Computed values

| Compound | Space group | Method | Result |
|---|---|---|---|
| Cs3Tl3CuBr8 | C2/m | r2SCAN+rVV10 | electron effective mass m* 47.00 mₑ |
| Br6LiRb2Rh | P-3m1, #164 | r2SCAN+rVV10 | average Rb Bader charge 0.87 e; average Li Bader charge 0.90 e; average Rh Bader charge 0.71 e; average Br Bader charge -0.56 e |
| Cl4LiPbRb | P21/m, #11 | r2SCAN+rVV10 shifted to the HSE06 gap | E_onset (direct absorption, α = 1/μm) 5.06 eV; computed onset energy in excess of the band gap Eg 0.09 eV; E_onset (direct absorption, α = 10/μm) 5.18 eV; direct optical absorption coefficient α at λ = 589 nm 0.00 per μm; ideal PCE at 0.5 μm absorber thickness (direct transitions only) 0.0 % |
| GeLiS3Sc | P21/m, #11 | r2SCAN+rVV10 | Sc quadrupolar coupling constant CQ (absolute value) 2.02 MHz; highest NQR transition frequency for Sc 0.432 MHz; main component Vzz of the EFG tensor at Ge -7.13 ×10²¹ V/m²; η of the EFG at Ge 0.18; Ge quadrupolar coupling constant CQ (absolute value) 33.8 MHz; highest NQR transition frequency for Ge 5.62 MHz |